DFT results

1. zincblende InP, tin replacing indium paired with a phosphorus vacancy (Sn_In–V_P), net charge 0 e: DFT (r2SCAN) (remark: such values missed their lab check, which had only other elements; one k-point can split like atoms by about 0.3 eV) initial-state ΔEB(P 2p) w.r.t. perfect crystal (avg. of 2 atoms at r = 4.3 Å from defect center, higher-valued of 2 site types at this r) 0.23 eV, initial-state contribution to the In 3d XPS binding-energy shift from the pristine crystal, averaged over 2 atoms 4.3 Å from the defect centre 0.01 eV, initial-state contribution to the In 3d XPS binding-energy shift from the pristine crystal, averaged over 2 atoms 4.4 Å from the defect centre 0.05 eV, initial-state P 2p core-level shift ΔEB with respect to the perfect crystal for the atom at 5.1 Å from the defect centre 0.21 eV, initial-state P 2p core-level shift ΔEB with respect to the perfect crystal for the atom at 5.2 Å from the defect centre -0.15 eV, initial-state In 3d core-level shift ΔEB with respect to the perfect crystal for the atom at 5.3 Å from the defect centre -0.15 eV
2. zincblende GaP, magnesium replacing gallium paired with a phosphorus vacancy (Mg_Ga–V_P), net charge -2 e: DFT (r2SCAN) (remark: such values missed their lab check, which had only other elements; one k-point can split like atoms by about 0.3 eV) initial-state contribution to the P 2p XPS binding-energy shift from the pristine crystal, averaged over 2 atoms 3.9 Å from the defect centre -0.82 eV, gallium 2p initial-state chemical shift in binding energy, referenced to the perfect lattice and averaged over the 2 atoms in the lower-valued of 2 distinct sets lying 4.1 Å from the centre of the defect -0.72 eV, initial-state ΔEB(Ga 2p) w.r.t. perfect crystal (avg. of 2 atoms at r = 4.1 Å from defect center, higher-valued of 2 site types at this r) -0.61 eV, initial-state P 2p core-level shift ΔEB with respect to the perfect crystal for the atom at 4.4 Å from the defect centre -0.57 eV, initial-state contribution to the P 2p XPS binding-energy shift from the pristine crystal, averaged over 2 atoms 4.6 Å from the defect centre -0.46 eV